{"compound": "rhombohedral antimony tritelluride", "space_group": "R3̄m", "system": "tetradymite structure, in tension along [2-1-10], other stresses relaxed", "method": "r2SCAN+rVV10", "remark": "past the first instability in r2SCAN+rVV10", "gap between the layers (at 27.5% tensile strain) [Å]": 2.287}
{"compound": "α-Al2O3", "space_group": "R-3c", "system": "Si on Al's site next to interstitial H, net spin 1 μB at charge -1 and 0 μB at charge -2, in a metastable form at charge -2", "method": "HISS", "remark": "such values missed their lab check", "Franck–Condon energy E_FC in final charge state -1, from the ground-state geometry of initial charge state -2 [eV]": 1.89, "HR factor, q = -1, starting at the q = -2 geometry": 25, "accepting-mode phonon energy ħΩ for charge state -1, along the -1/-2 configuration coordinate [meV]": 69, "Franck–Condon energy E_FC in final charge state -2, from the ground-state geometry of initial charge state -1 [eV]": 1.95, "HR factor, q = -2, starting at the q = -1 geometry": 27, "accepting-mode phonon energy ħΩ for charge state -2, along the -1/-2 configuration coordinate [meV]": 67}
{"compound": "tetragonal intermetallic Ru₂Al₃", "space_group": "I4/mmm", "system": "V impurity, rich limits set by the pure elements or spontaneous vacancies, ignoring other compounds", "method": "RPBE on r2SCAN geometries", "remark": "the same calculation in r2SCAN missed its lab check", "equilibrium activation energy Q for diffusion via Al vacancies in the Ru-rich limit, measured from its lowest-energy site [eV]": 2.59, "activation energy for Al-vacancy-mediated diffusion at equilibrium under Al-rich conditions, referenced to the most stable site [eV]": 4.43}
{"compound": "AlHI* → AlI* + H* step on the (001) face of Al/Cu-terminated η2-CuAl, indexed with b < c < a", "method": "r2SCAN+rVV10//rev-vdW-DF2", "remark": "this method puts whole depositions too far uphill", "reaction energy for separately adsorbed reactants and products [eV]": 0.35}